Simulation summary

With optB88-vdW, we obtain for TaRhNi4 (space group F-43m, #216) ((111)-plane biaxial strain: -2%) a density of states within about 0.2 eV of the Fermi level of 1.064 states/eV per atom.